{"formula": "tetragonal NdSbTe", "sg": "P4/nmm", "xc": "hybrid DFT (HSE06)", "calculated E_gap [eV]": 0.00}
{"formula": "GaIr2Ta", "case": "film with its surfaces parallel to the (100) planes, ~8 Å slab cut parallel to {110} of the tetragonal parent structure, with Cd occupying the outermost Ga sites", "xc": "DFT (r2SCAN)", "calculated E_gap [eV]": 0.00}
{"formula": "monoclinic ordered Sn0.5Ge0.5", "sg": "P2_1", "case": "(100) face, 12.6 Å film with H-terminated surfaces", "xc": "HISS", "calculated E_gap [eV]": 1.28}
{"formula": "rhombohedral Cu3STe3V", "sg": "R3m", "xc": "DFT (r2SCAN)", "calculated E_gap [eV]": 0.60}